PBE0 gives S on N's site next to interstitial N in wurtzite AlN (P63mc) (remark: the host may rearrange around S_N–N_i(-2)) an association energy for (S_N–Nᵢ)²⁻ from S_N⁺ + Nᵢ³⁻ (energy cost of separating the pair) of 1.81 eV.